Computed values

compound  symmetry  case  theory  remark  result
surface-hydroxylated α-Al2O3(0001) with bridge-bonded OH at an areal density of 15.3 nm⁻²  -  band of the C-H stretch of CH2 bonded to two C (the higher in wavenumber of 2 such; one mode per cell) at the reacting site after the step Ru(chd)(CO)3 → Ru(chd)(CO)2* + CO (chd = 1,3-cyclohexadiene), 1.4 nm² cell  r2SCAN+rVV10  not checked against measurements; the product may have lower forms  IR band intensity per simulation cell (electric field along the surface normal) 1.5 km/mol
Al4Sb3As  P-43m, no. 215  interstitial fluorine, an ordered alloy, with the pure elements as reservoirs  rev-vdW-DF2 with HSE06 band edges  a lower state may be missing; not checked against measurements  formation energy with the Fermi level at midgap -3.31 eV; equilibrium charge state for a mid-gap Fermi level -1 e
HfS2 (P-3m1) with Ta on 11.1% of the Hf sites (1.7×10²¹ cm⁻³)  -  bulk layered crystal, periodic array of neutral dopants, at the undoped r2SCAN+rVV10 lattice, no spin-orbit coupling  LAK on r2SCAN+rVV10 geometries  the same calculation in HSE06 missed its lab check  calculated electron-induced band gap change in the pristine host (jellium model, equal carrier density) 0.033 eV; optical effective mass of the undoped host with the same number of electrons added in a jellium background 0.751 m₀; unscreened ħω_p (undoped host, same electron count, jellium background) 1.74 eV
the gas-phase protolysis RuCl4 + HN(CH3)2 → Ru(N(CH3)2)Cl3 + HCl  -  -  CCSD(T)//ωB97X-D3(BJ)  the same calculation in ωB97M-V missed its lab check on activation energies; a ground state's spin is unsure; its basis overbinds saddles with such heavy atoms, so the barrier is probably too low  enthalpic barrier at 298 K from infinitely separated reactants along the singlet reaction path -1.4 kJ/mol
wurtzite AlN  P6_3mc, no. 186  complex formed by a nitrogen vacancy defect and substitutional gallium on the aluminum site, net spin 0 μB at charge -1 and 1 μB at charge -2, in a metastable form at charge -1  r²SCAN  a lower electronic state was found; such energies were too low in their lab check  vertical photoionization energy for electron emission from charge state -2 1.19 eV; vertical emission energy for radiative capture of a hole by the defect in charge state -2 3.72 eV
Hf grain-boundary diffusion in the (10-11)[1-210] symmetric tilt GB of HCP Ru  -  -  GGA-PBEsol  the same calculation in r2SCAN missed its lab check  migration energy of the Hf–vacancy pair on Ru sites along [1-210] 2.14 eV; migration energy of the Hf–vacancy pair on Ru sites along [10-1-2] 3.01 eV
N migration toward the Si-terminated (111) face of NiSi2 from below  -  the most weakly bound atom of an adsorbed layer of 5.9 N atoms/nm² (3 per cell), with the others left on the surface, from its most stable site 2.58 to 5.16 Å deep to that up to 2.58 Å deep  rev-vdW-DF2  not checked against measurements; the layer reconstructs the surface, and other reconstructions may be lower; a whole plane shifted sideways, so it may depend on the slab's size; not the effective barrier, as the route passes a lower minimum that would trap the atom  E_TS − E_IS without zero-point energy 0.50 eV
(10-10) face of GaN with no preadsorbed species  -  etch step *NH + HCl(g) → Cl (on 1 Ga) + *NH-H (HCl splitting its H-Cl bond; once the site has reacted with 1 HCl), 0.99 nm² cell  r2SCAN+rVV10  -  new N-H bond length in the product 1.03 Å
unfunctionalized MgO(100)  -  ordered monolayer of the alcohol C8H18O (R-OH → RO* + H*, R = octyl, H* on a surface anion)  BEEF-vdW on rev-vdW-DF2 geometries  not checked against measurements; a small difference, which magnifies errors; at one density or more, protons moved, so the layer isn't quite the equation's product  incremental reaction energy per added molecule (3.25 → 3.79 nm⁻², negative if exothermic) -0.7 eV; incremental reaction energy per added molecule (3.79 → 4.55 nm⁻², negative if exothermic) -1.5 eV
the reaction Ta(CH3O)3(NH2)* + H* → Ta(CH3O)2(NH2)* + CH3OH* on N-terminated ε-TaN(10-11)  -  -  optB88-vdW//rev-vdW-DF2  this method puts whole depositions too far uphill  reaction energy for separately adsorbed reactants and products 1.65 eV
Cu  Fm-3m  solute Mg on the (100) surface, unreconstructed, with the step along [011], on the vicinal (9 -1 1) surface with terraces 11.4 Å wide, one Mg per 7.6 Å of step, with Mg as an adatom on the terrace  GGA-PBEsol  -  vertical distance above the unrelaxed terrace plane 1.88 Å; minimum Mg-Cu distance 2.60 Å
conversion of surface-bound CH3CH2I to surface-bound CH2CH2I and one H adatom on Ir(111) with acac preadsorbed at an areal density of 3.1 nm⁻²  -  1.61 nm² cell, acac: acetylacetonate  rev-vdW-DF2  this method missed its lab check on clean surfaces' barriers; the layer rearranges into a higher form than its reference, and a lower one may exist; an adsorbed state may be short-lived; the layer rearranges into a lower form than its reference; the layer has a lower arrangement that the search missed; the barrier may be too high, as the path starts above the reactants' lowest state; the search may have missed a lower arrangement of the layer  reverse reaction barrier with respect to separately adsorbed products 1.42 eV
amorphous ternary oxide containing indium and gallium in a mole ratio of 1 to 5  -  O atom (neighbours Ga at 1.85 Å (which has 4 O), Ga at 1.92 Å (5 O), Ga at 1.98 Å (5 O)), defect-free, quenched sample 1, 1 eV broadening, energy scale calibrated to ZnO's measured peak  r2SCAN with half a core hole  such values missed their lab check; a learned potential made the glass  oxygen K-edge photoabsorption onset (defined by σ reaching 0.25 Mb) 532.54 eV; normalized first moment of the O K-edge XAS spectrum over 528–548 eV 539.37 eV; 1st peak energy in O K-XANES (of 3 peaks) 534.5 eV; O K-edge NEXAFS peak energy (2nd peak out of 3) 538.6 eV; energy of the 3rd of 3 absorption maxima at the oxygen K edge 542.9 eV
NH2/NH-terminated a-Si3N4 (4.3 NH2 nm⁻², 4.3 NH nm⁻²)  -  etch step (*N)Si(OH)3 + H2O(g) + H2O(g) → *NH + H2O(g) + Si(OH)4(g) (H2O breaking the last Si-N back bond, with a second H2O as the proton's relay; once the site has reacted with 2 H2O), at the Si that starts bonded to O at 1.62, O at 1.64, O at 1.64 and N at 1.75 Å, whose 1.75 Å bond breaks, 1.16 nm² cell  rev-vdW-DF2//r2SCAN+rVV10  not checked against measurements; one patch of a glass that a learned potential made; one site of one small amorphous model; the surface is metastable, as it has a lower form  combined adsorption energy E_ads of both molecules in the pre-reaction complex (negative if favourable) -1.22 eV
In-Ga-Zn oxide (amorphous, 1:2:1 metal atomic ratio)  -  O atom (bonded to 2 In, 1 Ga and 1 Zn; 2.91 Å from the defect) at an O vacancy holding one H (charge -1; as H on metal; the missing O was bonded to 1 In and 2 Zn; nearest metals Zn at 1.7 Å, Zn at 1.9 Å, In at 2.3 Å, Ga at 3.3 Å and Ga at 3.7 Å)  r²SCAN  not checked against measurements; a learned potential made the glass; metals trap two of the electrons, and in HSE06 such forms are almost never as stable as charge +1; without the cell's charged background, about 0.2 eV higher per unit of positive charge; with the core hole its sign may differ  initial-state O 1s core-level binding energy shift relative to the O average in the defect-free film 0.22 eV; initial-state ΔBE(O 1s) vs. the same atom without the defect 0.20 eV
monolayer ZrS2 on a polar monolayer of CuBiP2S6  -  √3×√3 on 1×1 cells, rotated by 30°, the polar layer strained to fit, the polar layer's dipole towards ZrS2, which lies on its side with the Cu  HSE06 on r2SCAN+rVV10 geometries  not checked against measurements  valence band maximum of ZrS2 relative to that of the polar layer -0.644 eV; valence-band maximum (VBM) energy of ZrS2 aligned to the vacuum beneath the polar layer -7.486 eV; conduction band minimum of ZrS2 relative to the vacuum level below the polar layer -5.460 eV
GaAs(110) slab, initially bare, with O surface coverage of 8.9 atoms per square nanometre  -  1.35 nm² cell  RPBE//r2SCAN+rVV10  a rebuilt layer, which a real surface needn't reach; r2SCAN+rVV10 missed its lab check on level shifts  ΔV_vac relative to the unmodified surface, referenced to the bulk-like potential in the slab interior 0.14 eV
amorphous ternary oxide containing indium and zinc in a mole ratio of 2 to 1  -  O atom (neighbours In at 2.01 Å (which has 4 O), In at 2.07 Å (6 O), In at 2.14 Å (5 O)), defect-free, quenched sample 2, 1 eV broadening, energy scale calibrated to ZnO's measured peak  r2SCAN with a full core hole  such values missed their lab check; a learned potential made the glass  oxygen K-edge photoabsorption onset (defined by σ reaching 0.25 Mb) 531.18 eV; normalized first moment of the O K-edge XAS spectrum over 528–548 eV 538.58 eV; 1st peak energy in O K-XANES (of 3 peaks) 532.7 eV; O K-edge NEXAFS peak energy (2nd peak out of 3) 535.4 eV; energy of the 3rd of 3 absorption maxima at the oxygen K edge 539.4 eV
MoP  P-6m2, no. 187  isolated 3.02 nm thick (0001) slab, 19 atomic layers, both faces Mo-terminated, with 5.5 F atoms/nm² adsorbed in an ordered layer on the top face, 300 K, current along [11-20]  PBEsol + non-self-consistent spin-orbit coupling on rescaled r2SCAN geometries  not checked against measurements  ballistic-limit G/W (chemical potential shift Δμ = -0.2 eV) 21.3 G₀/nm; ballistic-limit G/W (chemical potential shift Δμ = -0.1 eV) 21.8 G₀/nm; ballistic-limit G/W (chemical potential shift Δμ = +0.1 eV) 21.0 G₀/nm; ballistic-limit G/W (chemical potential shift Δμ = +0.2 eV) 20.7 G₀/nm
clean (010) face of orthorhombic NiSi (Pnma, shortest axis b)  -  C atom (bonded to H and 2 C; one of 4 alike) of intact adsorbed benzotriazole, coverage 0.89 per nm²  r2SCAN ΔSCF on r2SCAN+rVV10 geometries  not checked against measurements; the thin slab distorts; the surface is metastable, as it has a lower form  core-level C 1s binding-energy shift (relative to C bonded to H and 2 C in gaseous benzotriazole, a mean over 4 such atoms, after adding the adsorbate-free surface's work function) -1.38 eV; initial-state part of the C 1s shift (relative to C bonded to H and 2 C in gaseous benzotriazole, a mean over 4 such atoms, after adding the adsorbate-free surface's work function) 0.51 eV; final-state (screening) part of the C 1s shift (relative to C bonded to H and 2 C in gaseous benzotriazole, a mean over 4 such atoms, after adding the adsorbate-free surface's work function) -1.89 eV
an O vacancy near the interface of amorphous Al2O3 on ZnO(11-20)  -  0.5 Å into the ZnO from interface 1, total charge +2, reaction: H in the O vacancy + H on a nearby anion → the vacancy + H2  HSE06  one path at one site in one model; the reactants have a lower arrangement; not checked against measurements  forward energy barrier 0.96 eV; reaction energy ΔE_r (E_FS − E_IS) 0.85 eV
amorphous ternary oxide containing gallium and zinc in a mole ratio of 1 to 1  -  O atom (bonded to 2 Ga and 1 Zn at 1.82 to 2.04 Å), defect-free, quenched sample 7  r²SCAN  such values missed their lab check; a learned potential made the glass; the sign means little, as η is near 1  ¹⁷O C_Q 5.63 MHz; EFG asymmetry parameter η 0.93
amorphous SiBCN with 8% H (modelled as Si28B24N54C8H10)  -  reaction Si-C + CH3OH → Si-OCH3 + H-C of one molecule with one Si-C bond, at one 1.82 Å bond picked for a low transition state, with the attacked Si bonded to 3 N and 1 C, and the leaving C to 1 B and 2 Si at angles of 106° and 133° to the bond, at the transition state  r2SCAN+rVV10  the glass is a bond-switching model; other bonds change too; the attacked bond doesn't fully break  imaginary wavenumber ν̃‡ with the spectator glass atoms fixed 1158 1/cm; distance of the departing carbon atom from the attacked silicon atom 1.91 Å; distance from the molecule-derived O to the attacked Si site 2.09 Å; O(molecule)–H(transferred) distance 1.28 Å; r(leaving C···transferred H) 1.36 Å
In-Ga-Zn oxide (amorphous, 5:1:6 metal atomic ratio)  -  O atom (neighbours Zn at 2.00 Å (which has 5 O), In at 2.11 Å (6 O), In at 2.15 Å (5 O), In at 2.28 Å (6 O)), defect-free, quenched sample 5, 1 eV broadening, energy scale calibrated to ZnO's measured peak  r2SCAN with half a core hole  not checked against measurements; a learned potential made the glass  O K-edge XAS peak cross-section (1st of 3 peaks) 1.14 Mb; O K-edge absorption cross section at the 2nd of 3 peaks 0.84 Mb; O K-edge absorption cross section at the 3rd of 3 peaks 0.84 Mb
amorphous Al2O3 between TiN(001) electrodes with 5.2 more O per nm²  -  added O atom (bonded to 1 Al at 1.70 Å and 1 Ti at 1.75 Å with an angle of 119°; 1.7 Å into the amorphous Al2O3 from the electrode's outer plane) at interstitial O (1.7 Å into the amorphous Al2O3 from the electrode's outer plane) in a stack  r2SCAN ΔSCF  atoms' shifts narrowly missed their lab check; one small model of the interface; the stack has a lower, rebuilt form; includes a wider rearrangement of the stack; atoms move off their sites; the oxide's binding energies are probably too high  Fermi-level-referenced O 1s binding energy (calibrated with one measured line) 529.68 eV
hexagonal La2O3  -  substitutional titanium on the lanthanum site, charge +2, spin 1/2, about Cs symmetry, nucleus: O with 5 La at 2.67 to 2.81 Å and 4 O at 2.96 to 2.97 Å, with the most spin  HSE06  -  p-orbital spin population in the atom's PAW sphere 0.695 electrons
second intermediate in the aqueous cleavage of the Si-N bond of Si(NH2)(OH)2-NH2 (a cluster model of silicon nitride) by two HF  -  3 further explicit waters, etchant at 1 mol/L, its parts already together, associative path; at this point: adduct  ωB97M-V/SMD//B3LYP-D4  -  Wiberg bond order between the central Si and the leaving N 0.45; IAO net charge q(Si) of the central atom 1.90 e; IAO partial charge of the leaving nitrogen atom -0.76 e; WBI(Si–F, new bond) 0.57
NH2O⁻-induced Si–Si bond breaking in SiH(OSiH3)2–SiH3 in water (cluster model for native silicon oxide)  -  3 further explicit waters, etchant at 1 mol/L, associative path  ωB97M-V/SMD//B3LYP-D4  this method missed its lab check; the change with temperature is unreliable  Gibbs free energy barrier at 80 °C (largest rise from the reactants or any preceding minimum) 35.7 kJ/mol; log10 k (Eyring, per bond, k in s⁻¹, 80 °C, 1 M etchant) 7.6
Cl_i in a-In-Ga-Zn-O (In:Ga:Zn = 3:2:1)  -  at a site where it rests at charge -1 as a chloride ion, with Cl bonded to In at 2.48 Å, In at 2.60 Å, In at 2.77 Å, Fermi level at the conduction band minimum, against ½Cl2  r²SCAN  a learned potential made the glass; not checked against measurements; one site in one model  E_f (q = -1) -0.62 eV
subsurface interstitial F under the Si/Ti-terminated C54-TiSi2(131) surface  -  axes a < b < c, the most weakly bound atom of an adsorbed layer of 9.5 F atoms/nm² (7 per cell), with the others left on the surface, most stable site up to 2.15 Å deep  rev-vdW-DF2  metastable, as a structure with a displaced host atom lies over 1 eV lower  ν_min(F) (lowest of 3 modes, fixed host) 253 1/cm; wavenumber ν̃ of the second highest of three localised fluorine vibrations in a static lattice 324 1/cm; largest of the three fluorine vibration frequencies in the rigid-lattice approximation 426 1/cm
the aqueous cleavage of the Si-O bond of Si(OSiH3)F2-OSiH3 (a cluster model of SiO2) by F⁻  -  6 further explicit waters, etchant at 1 mol/L, associative path  LC-ωPBE-D3(BJ)/SMD//B3LYP-D4  this method missed its lab check  Gibbs free energy barrier at 25 °C (largest rise from the reactants or any preceding minimum) 44.2 kJ/mol; log10 k (Eyring, per bond, k in s⁻¹, 25 °C, 1 M etchant) 5.0
SiO2(101) (α-cristobalite, single SiOH: 4.9 nm⁻²)  -  C atom (in C8H17CoN2; bonded to H, N and 2 C; one of 2 alike) of the adsorbed product of the step O-H* + Co(iPr-amd)2 → O-Co(iPr-amd)* + HiPr-amd (iPr-amd = N,N'-diisopropylacetamidinato), coverage 0.61 per nm²  HSE06 ΔSCF on r2SCAN+rVV10 geometries  its lab check passed, but had no case like this; the product may have lower forms  C 1s binding energy (referenced to the vacuum level of the adsorbate-free surface, calibrated to one measured line) 291.10 eV